Calculated properties

Calculations on SnCd4STe4 [R3m] with DFT-LDA yield a mean atomic volume of 25.7 Å^3/atom.

With r²SCAN, we obtain for a 2D sheet of Bi2Sb2SeS3Te2 an ionisation energy of 6.04 eV.